Simulation summary

Sc₁₆RhAl₄₇ [I4/mmm, tetragonal] / r²SCAN / E_f -0.5 eV/atom
silver tetraiodobismuthate [Imma, orthorhombic] / optB86b-vdW / E_f -0.3 eV/atom
Ag18Bi5WSe18 [P1] / r2SCAN+rVV10 / E_f -0.1 eV/atom
Ba₁₆BiP₇O₂₄N₈ [Cm, monoclinic] / r2SCANh / E_f -2.5 eV/atom
Cu₂HgIn₂S₅ [Cm, monoclinic] / r²SCAN / E_f -0.6 eV/atom
Ba₅Sb₃ [P6₃/mcm, hexagonal] / r²SCAN / E_f -1.3 eV/atom
SrSn₃ [R3̄m, rhombohedral] / r²SCAN / E_f -0.4 eV/atom
AlPO4 [P21] / HSE / E_f -2.8 eV/atom [expt.: AlPO4 (phase not stated): formation enthalpy -1733.8 kJ/mol (single crystal, 298 K)]
titanium(I) fluoride [Fm3̄m, cubic] / r²SCAN / E_f -1.5 eV/atom
Ca₇Ge₃N₂ [I4/mmm, tetragonal] / r²SCAN / E_f -0.8 eV/atom
Th8Pd30Zn2N [P4/mmm], no spin / r²SCAN / E_f -0.7 eV/atom
BaHo₂FeS₅ [I4/mcm, tetragonal] / r²SCAN / E_f -2.0 eV/atom
Ti3Nb13 [Amm2] / r²SCAN / E_f 0.0 eV/atom
Nb₃Mo₃SnSi [R3, rhombohedral] / r²SCAN / E_f -0.3 eV/atom
Cu₂GeO₃ [Cc, monoclinic] / HSE / E_f -1.0 eV/atom
zirconium monosilicide [Fm3̄m, cubic], spin polarisation off / r²SCAN / E_f -0.7 eV/atom [expt.: ZrSi (phase not stated): formation enthalpy -160 kJ/mol]
tetragonal scheelite BiVO4 [I41/a] / r²SCAN / E_f -2.1 eV/atom
HfTaSe [P4/nmm, tetragonal] / r2SCAN+D4 / E_f -0.5 eV/atom
Lu₈PdGe₃O₂₀ [P1, triclinic] / r²SCAN / E_f -2.9 eV/atom
Pd₃Se₄ [R3̄m, rhombohedral] / r2SCAN+rVV10 / E_f -0.3 eV/atom
ScAg₂Cd [Fm3̄m, cubic] / r²SCAN / E_f -0.2 eV/atom
Co₁₃Pt₃ [P6̄m2, hexagonal] / r²SCAN / E_f 0.0 eV/atom
ε-tungsten hemicarbide / r²SCAN / E_f 0.0 eV/atom [expt.: W2C (hexagonal): formation enthalpy -26.4 kJ/mol (298 K)]
CaNiIn₂ [Cmcm, orthorhombic] / GGA-PBEsol / E_f -0.4 eV/atom
PtB [R-3m] / r²SCAN / E_f -0.2 eV/atom
TiNi₆Zn₅ [Cmmm, orthorhombic] / r²SCAN / E_f -0.3 eV/atom
Ga₂VO₄ [P4₁22, tetragonal] / HSE / E_f -2.1 eV/atom
NaCdSbS₃ [C2/c, monoclinic] / r2SCAN+rVV10 / E_f -0.8 eV/atom
Ti3N2 [C2/m] / r²SCAN / E_f -1.7 eV/atom
Ba₅SrO₆ [C2/m, monoclinic] / r²SCAN / E_f -2.8 eV/atom
KCu₂Se₂ [I4/mmm, tetragonal] / r2SCAN+rVV10 / E_f -0.6 eV/atom
SrCa₃Si₄ [Pmm2, orthorhombic] / r²SCAN / E_f -0.6 eV/atom